Compound	Symmetry	Case	Theory	Remark	Result
gallium nitride (GaN)	-	interstitial Ti (Tiᵢ), charge +1, spin 3/2, about C3v symmetry, nucleus: Ga with 4 N at 1.84 to 2.05 Å and 1 Ti at 2.34 Å, 2.34 Å from the atom with the most spin, mean of 3 alike	hybrid DFT (HSE06)	the ground state is unsure; the isotropic part lacks core polarization	isotropic ⁶⁹Ga hyperfine coupling a 52.5 MHz; axial ⁶⁹Ga hyperfine coupling b (A∥ = a + 2b) 6.49 MHz
otherwise H-terminated Si₀.₂₅Ge₀.₇₅(001)-(2×1)	-	band of the Si-Si stretch of SiH3 bonded to Si (mixed with the motion of the slab's own bonds; 2 modes per cell) at the reacting site after the step Si2H6(g) → SiH3* + SiH3* (at the two atoms of one dimer (bare Si and bare Si)), 2.5 nm² cell	rev-vdW-DF2	not checked against measurements; the product may have lower forms	infrared intensity (per cell, field normal to the surface) 0.0 km/mol
the Σ9 (110) twist grain boundary in bcc Mo	-	-	DFT (r2SCAN)	-	radius of the largest interstitial hole, to the nearest nucleus 2.02 Å
two-atom system of uncharged Se and Rh in free space	-	lowest electronic state found	scalar-relativistic r2SCAN	-	energy of the next electron configuration found above the lowest (1.2 Å apart) 0.64 eV; energy of the next electron configuration found above the lowest (1.3 Å apart) 0.23 eV; energy of the next electron configuration found above the lowest (1.4 Å apart) 0.01 eV; energy of the next electron configuration found above the lowest (1.5 Å apart) 0.05 eV; energy of the next electron configuration found above the lowest (1.8 Å apart) 0.23 eV; energy of the next electron configuration found above the lowest (2 Å apart) 0.16 eV
amorphous InGaZnO4 (cooled at 270 K/ps)	-	Ga atom (bonded to 4 O at 1.82 to 1.90 Å) (the lower in coupling of 2 such), defect-free, quenched sample 6	LAK on r2SCAN geometries	such values missed their lab check; a learned potential made the glass	quadrupole coupling C_Q of ⁷¹Ga -19.2 MHz
GaN, layered hexagonal, buckling suppressed by constraint, cation-site dopants Mg (4.17%) and Ti (4.17%)	-	stress-free, one quasi-random Ga44Mg2Ti2N48 cell	DFT (r2SCAN)	not checked against measurements	lattice constant a 3.319 Å; lattice constant c 4.701 Å
beta-Si3N4	P63/m	N on Si's site, net spin 0 μB at charge -1 and 1 μB at charge -2	HISS + one-dimensional multiphonon theory with HSE06 coupling	depends on where the coupling is taken; such values missed their lab check badly, and real capture can be far faster	direct multiphonon capture cross-section at 300 K (electron capture at charge -1) 1.8e-24 cm²
bare NiAl(110)	-	N atom (bonded to 2 Ni and 3 Al of the surface) of adsorbed atomic N, coverage 1.08 per nm²	r2SCAN on r2SCAN+rVV10 geometries	a bond of the surface opens	Bader charge of N (ground state) -1.92 e; Bader charge of N (with the core hole, counting its charge) -1.57 e; adsorbate's gain of Bader electrons with the core hole (which overstates the charge transfer) 0.65
hydroxylated bixbyite In2O3(111), with 3.4 bridging OH per nm², after adsorbing 4.5 HCl per nm²	-	reaction HCl(g) → HCl(surface, split or whole), 1.78 nm² cell	r2SCAN+rVV10	not checked against measurements; a rebuilt layer, which a real surface needn't reach	mean reaction energy (from zero up to this coverage) -1.65 eV; mean reaction energy (from 3.4 per nm² up to this coverage) -1.32 eV
AlH(N(CH3)2)2 adsorbed on Al-terminated RuAl(100)	-	-	optB88-vdW//rev-vdW-DF2	the same calculation in rev-vdW-DF2 missed its lab check	adsorption energy (negative if bound) -3.35 eV; formation energy (against Al(s), CH4(g), NH3(g) and H2(g)) 0.03 eV
T-phase (P42/nmc) ZrO₂ (001) film with 8 layers of metal ions and vacuum on both sides	-	indexed on a 3.6 × 3.6 × 5.2 Å cell, with 2 H2O taken up on each face per 26 Å² cell	PBEsol on r2SCAN+rVV10 geometries	not checked against measurements	energy of the crystal that it was cut from relative to the bulk monoclinic (P21/c) phase 78.7 meV per cation
amorphous Al₂O₃ with 7.2×10¹⁴ OH/cm²	-	reaction MoOCl4 → MoOCl3* + Cl*, 1.11 nm² cell, gas at 10 Pa	transition-state theory on HSE06-D3(BJ)//r2SCAN+rVV10	r2SCAN+rVV10 missed its lab check on sticking probabilities; includes a surface proton's move; one patch of a glass that a learned potential made; the product can fall back, so it assumes a further step that takes 1 s; the saddle may be that of another motion; the slab has a lower form; with estimated vibrations	log10 of the net rate per site in s⁻¹, ignoring competing reactions (150 °C) -2.5; log10 of the net rate per site in s⁻¹, ignoring competing reactions (250 °C) -1.8; log10 of the net rate per site in s⁻¹, ignoring competing reactions (350 °C) -2.3; log10 of the net rate per site in s⁻¹, ignoring competing reactions (450 °C) -3.8
[Al(CH₃CH(CH₂)CH₃)2Cl] adsorbed on the Al₃Sc(111) slab with both Al and Sc in its terminating layer	-	-	optB88-vdW//rev-vdW-DF2	the same calculation in rev-vdW-DF2 missed its lab check on binding energies	harmonic free energy of adsorption at 10 Pa (200 °C) -0.54 eV; harmonic free energy of adsorption at 10 Pa (300 °C) -0.24 eV; harmonic free energy of adsorption at 10 Pa (400 °C) 0.06 eV
monoclinic hafnium oxide	P2₁/c, No. 14	Mn at the Hf position (Mn_{Hf}), with the pure elements as reservoirs	rev-vdW-DF2 with HSE06 band edges	not checked against measurements	formation energy with Fermi level in mid gap 6.34 eV; most stable charge with Fermi level in mid gap -1 e
reaction ZrFCl(g) → ZrF(g) + Cl(g)	-	-	CCSD(T)//ωB97X-D3(BJ)	not checked against measurements; a ground state's spin is unsure	bond dissociation energy at 0 K 5.00 eV
bare Ru(0001)	-	reaction [C5H6O2]H* + Hf(NEtMe)4 → [C5H6O2]Hf(NEtMe)3* + HNEtMe (Hf(NEtMe)4 = tetrakis(ethylmethylamido)hafnium) at a full inhibitor layer of acetylacetone (enol) (bound by Hacac → C5H7O2* + ½ H2; 2.5 per nm²), 1.57 nm² cell, gas at 10 Pa	transition-state theory on r2SCAN+rVV10	not checked against measurements; with estimated vibrations	Arrhenius activation energy of desorption of the gaseous product (250 °C) 0.86 eV; log10 of the prefactor of desorption of the gaseous product in s⁻¹ (250 °C) 16.1; log10 of the rate constant of desorption of the gaseous product in s⁻¹ (250 °C) 7.9
CO₂ adsorbed on Rh(111) already carrying 11.9 F adatoms per square nanometre	-	1.01 nm² cell	r2SCAN+rVV10//rev-vdW-DF2	the same calculation in rev-vdW-DF2 missed its lab check on clean surfaces; the slab's lower magnetic state isn't used	adsorption energy (negative if bound) -0.57 eV
methylated amorphous SiO₂ as a model for SiOCH, with 2.8 Si–CH₃ nm⁻² and 1.4 OH nm⁻²	-	SnCl4 adsorbed, 1.45 nm² cell	optB88-vdW//r2SCAN+rVV10	not checked against measurements; one patch of a glass that a learned potential made; the slab may have a lower form	molecular adsorption energy (negative if bound) -0.66 eV
hydrolytic Zr–N bond cleavage with H₃O⁺ in acidic aqueous solution (oxidised zirconium nitride surface modelled as a Zr(OH)₃-NHZr(OH)₃ cluster)	-	3 further explicit waters, etchant at 1 mol/L, hydrolysis	r2SCAN-D4/SMD//B3LYP-D4	this method missed its lab check; includes the metal's uptake of water; the metal may hold too few waters; forms with a further bridge, which can be much lower, were left out	Gibbs energy of the reactant complex relative to the separated reactants (25 °C) -153.1 kJ/mol; Gibbs energy of the product complex relative to the separated reactants (25 °C) -179.5 kJ/mol
stack of monoclinic HfO2(010) between Mo(110) electrodes	-	interface 1	DFT (PBEsol)	one small model of the interface; the same calculation in HSE06 failed its lab check	electron barrier from the Fermi level to the oxide's CBM 0.87 eV
F_i in a-In-Ga-Zn-O (In:Ga:Zn = 2:3:1)	-	at a site where it rests at charge -1 as a fluoride ion, with F bonded to Ga at 2.06 Å, In at 2.16 Å, Ga at 2.27 Å, Fermi level at the conduction band minimum, against ½F2	HSE06 (relaxed in HSE06)	a learned potential made the glass; not checked against measurements; one site in one model	formation energy (charge -1) -3.39 eV
amorphous TiO₂ with 4.1×10¹⁴ OH/cm²	-	reaction O-H* + HfCl4 → O-HfCl3* + HCl at a full inhibitor layer of trimethoxy(propyl)silane (bound by Si(nPr)(OMe)3 + H* → SiC5H13O2* + CH4O; 2.0 per nm²), less one molecule per cell,, 1.46 nm² cell, gas at 10 Pa	transition-state theory on HSE06-D3(BJ)//r2SCAN+rVV10	not checked against measurements; an unconfirmed saddle; one patch of a glass that a learned potential made; with estimated vibrations	log10 of the net rate per site in s⁻¹, ignoring competing reactions (150 °C) 2.4; log10 of the net rate per site in s⁻¹, ignoring competing reactions (250 °C) 4.0; log10 of the net rate per site in s⁻¹, ignoring competing reactions (350 °C) 4.1
two-atom system of uncharged C and Ag in free space	-	lowest electronic state found, spin-unrestricted	scalar-relativistic CCSD(T)	unlike r2SCAN's	net number of unpaired spins (1.6 Å apart) 1
ZrNi₂Si₂	I4/mmm, No. 139	r2SCAN structure	LAK + Boltzmann transport with a constant mean free path	the same calculation in r2SCAN missed its lab check	apparent carrier density from the size of the mean Hall coefficient at 295 K 8.64 ×10²² cm⁻³; Hall mobility at 295 K per nm of mean free path 0.741 cm²/(V s)